r2SCAN+SOC run on Hf2Ge (hafnium germanide) (space group #140), uniaxial strain ∥ [100]: +1.5% (remark: doubtful) finished: electronic DOS in a window of about ±0.2 eV centered on the Fermi energy = 0.317 states/eV per atom